DFT results

With DFT-LDA, we obtain for SnCuO2 [No. 107] a ΔHf of -1.17 eV per atom.
Calculations on BiNaLi2 [No. 225] with GGA-PBE yield a ΔHf of -0.52 eV per atom.
With r²SCAN, we obtain for SnW2NbSi5 [No. 8] a ΔHf of -0.17 eV per atom.
Calculations on FeNi3 [No. 225] with DFT-LDA (remark: doubtful: it includes the strain energy of another functional's geometry) yield a ΔHf of 0.11 eV per atom.
Calculations on ZnCd2O3 [No. 187] with GGA-PBEsol yield a ΔHf of -1.08 eV per atom.
With GGA-PBEsol, we obtain for ScAl3O6 [R3] a ΔHf of -3.19 eV per atom.
With GGA-PBE, we obtain for Ga2NbSc [No. 25] (remark: doubtful: it includes the strain energy of another functional's geometry) a ΔHf of -0.24 eV per atom.
With GGA-PBE, we obtain for CrAgK2F6 [No. 225] a ΔHf of -2.45 eV per atom.
With GGA-PBEsol, we obtain for WMn [Pm-3m] (remark: not the ground state) a ΔHf of 0.11 eV per atom.
With GGA-PBEsol, we obtain for NbTaK2O6 [No. 225] a ΔHf of -2.70 eV per atom.
Calculations on Zr2Pb3O7 [No. 139] with GGA-PBEsol yield a ΔHf of -2.22 eV per atom.
With PBE+D3(BJ), we obtain for WSSe [No. 156] a ΔHf of -0.74 eV per atom.
Calculations on TiNF [No. 216] with GGA-PBEsol yield a ΔHf of -1.94 eV per atom.
Calculations on VHf3Ba4O12 [No. 123] with PBE+U yield a ΔHf of -3.58 eV per atom.
With GGA-PBE, we obtain for TiY2LaO6 [No. 156] a ΔHf of -3.16 eV per atom.
Calculations on CrB2 [P63/mmc] with GGA-PBEsol yield a ΔHf of -0.46 eV per atom. Experiment gives CrB2 (P6/mmm) a formation enthalpy of -30 kcal/mol, or -0.434 eV/atom (298 K).
Calculations on Ti2ZrHfSi4 [No. 6] with SevenNet-l3i5 (machine-learned potential) yield a ΔHf of -0.82 eV per atom.
With GGA-PBE, we obtain for InH2Cl [No. 191] a ΔHf of 0.12 eV per atom.
Calculations on Ti4CP2 [No. 189] with SevenNet-l3i5 (machine-learned potential) yield a ΔHf of -1.17 eV per atom.
Calculations on HfGeO4 [No. 119] with MACE-MPA-0 (machine-learned potential) yield a ΔHf of -2.66 eV per atom.
With DFT-LDA, we obtain for ZnFe6Si [No. 10] a ΔHf of -0.03 eV per atom.
With rev-vdW-DF2, we obtain for GeTe3O [No. 8] a ΔHf of -0.23 eV per atom.
Calculations on CuSe [No. 129] with r²SCAN+D4 (remark: doubtful: it includes the strain energy of another functional's geometry) yield a ΔHf of -0.12 eV per atom. In experiments on CuSe (P63/mmc), the formation enthalpy is -39.5 kJ/mol (298 K).
Calculations on PbSnTe2 [No. 166] with optB86b-vdW (remark: doubtful: it includes the strain energy of another functional's geometry) yield a ΔHf of -0.36 eV per atom.